Simulation summary

## m-hafnium(IV) oxide, Se on the O site (SeO), O site type: 3 × Hf at mean 2.08 Å, spin polarization 1 μB at q = +1 and 0 μB at q = 0
HISS results
remark: it has rearranged away from the named sites; one charge is never the lowest (negative U); the host also self-traps holes; such barriers missed their lab check, and real ones can be far lower
Marcus capture barrier (hole capture at charge 0): 0.31 eV

## GaN(10-10) with coadsorbed OH (one on each surface Ga) and H (one on each surface N), etch step *Ga + *OH + HCl(g) → *Ga-Cl + H2O(g) (HCl turning OH into H2O), 0.99 nm² surface cell
HSE06-D3(BJ)//r2SCAN+rVV10 results
remark: not checked against measurements; a higher saddle may lie on the way; the saddle covers only a later part of the step; the saddle covers only part of the step
reverse barrier (from the adsorbed products): 0.56 eV

## clean Ir(111) surface, surface Ir atom (bonded to 9 Ir, and to C of the adsorbate; 0.1 Å above the adsorbate-free surface's top heavy atom) beside intact adsorbed CH3, adsorbed at a surface density of 0.98 × 10¹⁴ per cm²
r2SCAN+rVV10 results
shortest bond length Ir-Ir: 2.73 Å
longest bond length Ir-Ir: 2.75 Å
bond length Ir-C (to the adsorbate): 2.11 Å

## non-crystalline Ga-Zn oxide of metal composition Ga:Zn = 1:2, O vacancy holding one H (charge 0; as H on metal; the missing O was bonded to 2 Ga and 1 Zn; nearest metals Zn at 1.9 Å, Ga at 2.0 Å, Ga at 2.0 Å, Zn at 2.5 Å and Ga at 3.3 Å)
HSE06 on r2SCAN geometries results
remark: not checked against measurements; a learned potential made the glass; it may ionize in a larger cell; this form is never the stable one in HSE06
standard deviation of the whole ESR pattern from In, Ga and H hyperfine splittings: 98.8 mT
standard deviation of the whole ESR pattern from In, Ga and H hyperfine splittings (without the nucleus that adds most): 16.8 mT
participation ratio of the spin (as a share of a cell of about 160 atoms): 0.035

## HfRuP [P-62m], r2SCAN structure
r2SCAN+SOC results
mean Fermi velocity: 2.98 ×10⁵ m/s

## bare GaAs(110)
r2SCAN+rVV10 results
remark: a thin slab's edges, which may be those of its other face
valence band maximum relative to the vacuum level: -5.18 eV
conduction band minimum relative to the vacuum level: -4.17 eV

## germanium [Fd-3m], Ni in an interstitial site at the coherent twin boundary with (111) twin plane, net charge 0, measured from its minimum-energy position in the bulk
r2SCAN (VASP) results
remark: not checked against measurements
site energy (0.0 Å from the fault's middle, beside 6 Ge): -0.166 eV
site energy (1.6 Å from the fault's middle, beside 6 Ge): -0.106 eV
site energy (4.9 Å from the fault's middle, beside 6 Ge): -0.003 eV
site energy (6.6 Å from the fault's middle, beside 6 Ge): 0.002 eV

## dinickel silicide [Pnma], interstitial F (F_i) diffusion, at the top of the highest barrier on the 3D diffusion pathway, 2 Si and 4 Ni neighboring F
r2SCAN meta-GGA results
shortest F-Si distance: 1.85 Å
shortest F-Ni distance: 2.00 Å
distance of F from the nearest ideal Si site: 1.50 Å
length of F's hop: 1.06 Å

## reduced-density amorphous InGaZnO4 (ρ = 5.53 g cm⁻³), O atom (bonded to 2 In and 1 Ga; 2.74 Å from the defect) at interstitial H (charge -1; as H on metal; nearest metals In at 1.8 Å, In at 2.1 Å, Zn at 2.9 Å, In at 3.4 Å and In at 3.5 Å)
r2SCAN meta-GGA results
remark: such values missed their lab check; a learned potential made the glass; usually not the lowest form at this charge
quadrupole coupling C_Q of ¹⁷O: 4.35 MHz
field-gradient asymmetry η: 0.23

## clean Si0.75Ge0.25(001)-2×1, reaction SiH2Cl2(g) → SiHCl2* + H* (dissociative adsorption) at the two atoms of one dimer (bare Si and bare Si), 2.41 nm² cell
transition-state theory on rev-vdW-DF2//r2SCAN+rVV10 results
remark: r2SCAN+rVV10 missed its lab check on barriers; one random arrangement of the alloy
log10 of the rate of crossing the barrier in s⁻¹ (from the gas at 1 Torr, per free site, 400 °C): 1.8
log10 of the rate of crossing the barrier in s⁻¹ (from the gas at 1 Torr, per free site, 600 °C): 1.7
log10 of the rate of crossing the barrier in s⁻¹ (from the gas at 1 Torr, per free site, 800 °C): 1.7
log10 of the rate of crossing the barrier in s⁻¹ (from the gas at 1 Torr, per free site, 1000 °C): 1.8
log10 of the rate constant of crossing the barrier in s⁻¹ (from the adsorbed state, 400 °C): 9.5
log10 of the rate constant of crossing the barrier in s⁻¹ (from the adsorbed state, 600 °C): 9.9

## regular network Al-O bond near the interface of a-InGaZn4O7 with an a-Al2O3 overlayer, 1.3 Å into the amorphous Al2O3 from interface 2, total charge 0, reaction: Al-O + H2 → Al-H + H-O
RPBE results
remark: one path at one site in one model; not checked against measurements
energy of the initial state relative to the neutral site alone and H2 in the gas: 1.04 eV
energy of the final state relative to the neutral site alone and H2 in the gas: 3.09 eV

## SiBrCl3 adsorbed on Si-terminated tetragonal WSi2(112)
rev-vdW-DF2 results
remark: this method missed its lab check
adsorption energy (negative if bound): -0.45 eV
formation energy (against HCl(g), SiH4(g), HBr(g) and H2(g)): -3.56 eV

## the aqueous cleavage of the Si-N bond of Si(NHSiH3)2(OH)-NHSiH3 (a cluster model of silicon nitride) by H2SO4, 3 further explicit waters, etchant at 1 mol/L, its parts already together, associative path
ωB97M-V/SMD//B3LYP-D4 results
remark: this method missed its lab check
Gibbs energy of the third transition state relative to the separated reactants (Si-N breaks, 25 °C): 7.6 kJ/mol
Gibbs energy of the product complex relative to the separated reactants (25 °C): -43.2 kJ/mol

## ruthenium monoaluminide [Pm-3m], phosphorus trapped by the aluminum vacancy
PBEsol on rescaled r2SCAN geometries results
remark: not checked against measurements; the lone vacancy reconstructs, with one Ru atom moved from its own site to a site of Al
log10 of the vacancies per host atom needed to trap half of the P (100 °C): -95.2
log10 of the vacancies per host atom needed to trap half of the P (400 °C): -52.7
log10 of the vacancies per host atom needed to trap half of the P (800 °C): -33.0

## gas-phase reaction AlBrI2 → AlBrI + I
ωB97M-V//PBE0-D3(BJ) in PySCF results
remark: not checked against measurements
reaction enthalpy at 298 K: 317.9 kJ/mol

## hexagonal zirconium monophosphide [P63/mmc]
RPBE//rev-vdW-DF2 results
remark: not checked against measurements
harmonic enthalpy of formation at 298 K (from solid Zr and black phosphorus): -1.405 eV/atom

## clean Si(001)-2×1, reaction PH3(g) → PH2* + H* (dissociative adsorption) at neighbouring atoms of two dimers in one row (bare Ge and bare Ge), 2.36 nm² cell
transition-state theory on RPBE//r2SCAN+rVV10 results
remark: r2SCAN+rVV10 missed its lab check on barriers; a higher saddle may lie on the way; the path was followed in a higher electronic state
log10 of the rate of crossing the barrier in s⁻¹ (from the gas at 1 Torr, per free site, 400 °C): -1.1
log10 of the rate of crossing the barrier in s⁻¹ (from the gas at 1 Torr, per free site, 600 °C): -0.2
log10 of the rate of crossing the barrier in s⁻¹ (from the gas at 1 Torr, per free site, 800 °C): 0.3
log10 of the rate of crossing the barrier in s⁻¹ (from the gas at 1 Torr, per free site, 1000 °C): 0.7

## stepped 4H-SiC(000-1) surface with bilayer steps, H-terminated except at the reaction site, reaction GeH4(g) → GeH3* + H* (dissociative adsorption) at two neighbouring atoms of a step's edge (bare Si and bare Si), 2.62 nm² surface cell
rev-vdW-DF2//r2SCAN+rVV10 results
remark: r2SCAN+rVV10 missed its lab check on barriers; a barrierless path may exist; a spin crossing wasn't calculated; its electronic state is in doubt
reverse barrier: 2.79 eV

## HfF4(100) with one added HfF4 unit, ligand transfer F* + Al(CH3)3 → CH3* + AlF(CH3)2, which hands CH3 to the added Hf atom (originally bonded to 6 F), 1.52 nm² cell
ωB97M-V//r2SCAN+rVV10 results
remark: r2SCAN+rVV10 missed its lab check on barriers; a lower path may exist
activation barrier (from the adsorbed state): 0.53 eV
transition-state energy (relative to the separated reactants): -0.87 eV
reverse barrier (from the adsorbed products): 0.87 eV
overall barrier (largest rise from any state to a later one, desorption included): 1.92 eV

## the reaction CH3CH2CH2C* → CH3CH2CHC* + H* on Al-terminated γ-TiAl(110)
rev-vdW-DF2 results
remark: not checked against measurements
reaction energy (each species adsorbed separately): -0.05 eV

## Sr-doped anatase TiO2 with 2 Sr substituting for Ti and 2 oxygen vacancies per 8 formula units, stress-free P-1 cell, most stable atomic arrangement found, axes from the ideal anatase unit cell (a ≤ b)
PBEsol on r2SCAN+rVV10 geometries results
remark: this method missed its lab check; the anatase cell is probably only metastable; the anatase cell is partly reconstructed
optical permittivity along a: 4.56
optical permittivity along b: 4.21
optical permittivity along c: 4.67

## Cr substitutional at the Zr site of freestanding single-layer 1T-ZrSe2
HSE06 hybrid DFT results
remark: a shallow level, mostly set by the cell's size; depends on the cell's size; such values missed their lab check
transition level above valence band (0/-1): 0.19 eV
transition level below conduction band (0/-1): 1.01 eV
transition level relative to the vacuum level (0/-1): -5.99 eV

## hexagonal Al0.75Sc0.25N (layered, basal planes fixed flat) with 18.8% Mg cation-site occupancy and a compensating N-site vacancy fraction of 6.25%, cell and ions relaxed to zero stress, single Al27Sc12Mg9N45 SQS cell
r2SCAN meta-GGA results
remark: not checked against measurements
lattice constant a: 3.457 Å
lattice constant c: 4.298 Å

## the reaction SiF3CH3* → SiF2CH3* + F* on Si-terminated C49-TiSi2(021) (axes a < c < b)
RPBE//rev-vdW-DF2 results
remark: not checked against measurements
reaction energy (each species adsorbed separately): 0.14 eV